Calculated properties

Within HISS+SOC, a (100)-oriented tetragonal BaMgPF surface (P4/nmm) (8.6 Å thin film) is found to have an ionization potential (IP) of 4.2 eV.
Within r²SCAN, Cd on the In site (CdIn) (site 7 of 8) in monoclinic ordered InP₀.₅As₀.₃₇₅Sb₀.₁₂₅ (Cm) (1 in every 16 substituted) is found to have a substitution energy of 0.7 eV.
A neutral Ga vacancy (VGa) (site 1 of 3) in trigonal In₃Ga₃Se₅Te (P3m1) (48-site supercell, all Δμ = 0 relative to the elemental phases) was studied in HSE06+D3(BJ) (remark: doubtful: it includes the strain energy of another functional's geometry), where its energy of formation equals 2.7 eV.
a (110)-oriented tetragonal Pd₄Cu₅ surface (I4/mmm) (17.0 Å thin film) was studied in r²SCAN, where its average nearest-neighbour interatomic distance equals 2.595 angstrom, its geometric slab thickness excluding atomic radii equals 15.37 angstrom and its smallest interatomic separation equals 2.570 angstrom.
A (110)-oriented film of MgCo₃Al₂ (ca. 8 Å thick, outermost aluminum exchanged for indium) was studied in HSE06, where its theoretical energy band gap equals 0.0 eV.
Neutral Ge on the As site (GeAs) in monoclinic BaGeAs₂O₈ (C2/m) (36-site supercell, all Δμ = 0 relative to the elemental phases) was studied in r²SCAN (remark: doubtful: two programs disagree under PBEsol), where its energy of formation equals 1.2 eV.
The (10-10) surface of Pd2Ag7 (P-31m) (4.3 Å film) was studied in LDA, where its theoretical energy band gap equals 0.0 eV.
Within r2SCAN+D3(BJ)-ATM, TiPd3Zn2 (P4/mmm) is found to have an electronic density of states near the Fermi level (within about 0.2 eV) of 0.376 states/eV per atom, a spin polarization ratio near the Fermi energy of 21.55 % and a maximum local spin moment of 0.665 μ_B.
monoclinic WPd₂Au₂ (Cm) was studied in EAM (force field), where its bulk modulus B equals 160 GPa.
Sn on the Ga site (SnGa) (site 3 of 4) in triclinic ordered GaP₀.₅As₀.₅ (P1) (+2% biaxial strain in the (010) plane (cubic {110}), 1 in 16 substituted) was studied in HSE06 (remark: doubtful: it includes the strain energy of another functional's geometry), where its substitution energy equals 2.0 eV.
Within rVV10, a sheet of NbWS3Se (P21/m) (1 layer) is found to have a cleaving energy of 0.5 J m-2.
Zn on the Cu site (ZnCu) in tetragonal Ca₂AuCu (P4/mmm) (1 in every 8 substituted) was studied in r2SCAN+SOC (remark: doubtful: it includes the strain energy of another functional's geometry), where its substitution energy equals -0.4 eV.
Re on the Zn site (ReZn) in ordered chalcopyrite zinc tin phosphide (1 in every 8 substituted) was studied in r2SCAN+D3(BJ)-ATM, where its substitution energy equals 2.1 eV.
tetragonal GdCo₂B₂C (I4/mmm) was studied in PBEsol, where its magnetic moment equals 1.1 μB/atom.
Within HSE06, trigonal Pb₅CdS₆ (P3̄m1) is found to have a formation enthalpy of -0.6 eV per atom.
Within TASK, tetragonal Ca₄GeS₅ (I4) is found to have a harmonic mean of the directional hole effective masses of 0.860 m_0.